According to r²SCAN, hexagonal Al3FeN4 (P63mc) has a volume of 10.7 Å³/atom. At the r2SCAN+rVV10 level, HfGe4S6 (P-1) shows a volume of 23.0 Å³/atom. According to HSE, cubic ThBeO3 (Pm-3m) has a volume of 9.5 Å³/atom. According to r²SCAN, orthorhombic GaLaN2 (Pbca) has a volume of 15.6 Å³/atom. According to rev-vdW-DF2, Cs2NaSbF6 (Fm-3m) has a volume of 18.9 Å³/atom. According to r2SCAN+rVV10, cubic ordered InSb0.75As0.25 (P-43m) has a volume of 33.0 Å³/atom. At the GGA-PBEsol level, rhombohedral RuLa3NaO6 (R-3c) shows a volume of 13.3 Å³/atom. According to r²SCAN, Na3NdBi (P4/nmm) has a volume of 39.4 Å³/atom.